DFT results

We ran vdW-DF3-opt2 on a neutral Au vacancy in AuAgIn$_{4}$ (P4/mmm) (24-atom host supercell) and found that its density of states within about 0.4 eV of the Fermi level is 0.387 states/eV per atom.
When NaZn$_{15}$O$_{16}$ (I$\bar{4}$3m) is calculated with HSE06, the calculated widest gap near the Fermi level is 2.540 eV and the calculated gap between filled and empty levels is 0.000 eV.
We ran optPBE-vdW on YLu$_{3}$W$_{4}$N$_{12}$ (C2) (remark: doubtful: it includes the strain energy of another functional's geometry) and found that its energy of mixing from YWN3 and LuWN3 in the C2/c structure is 5.442 meV/atom.
When a neutral Sn vacancy in Ba4Sn2Bi5 (P-1) (33-atom cell) is calculated with HSE06, the density of states within about 0.4 eV of the Fermi level is 0.385 states/eV per atom.